DFT results

Q: What does r2SCAN+rVV10 give for monolayer SnGeSeTe adopting the SnS structure, with Ge and Te located above Sn and Se (relaxed from a polar start) (remark: not checked against measurements)?
A: The effective charge of a metal atom over its polar displacement is 5.7 e.